tetragonal CaYSe$_{2}$ (P4/mmm)
functional: MACE-MPA-0 (machine-learned potential)
volume: 24.9 Å³ per atom